{"formula": "tetragonal Sr3TiVO7", "sg": "I4mm", "case": "neutral strontium-site vacancy, 2a site (0, 0, 0.36), Sr-rich conditions", "xc": "r2SCAN+U", "net magnetic moment change Δμ [μB]": 0.0}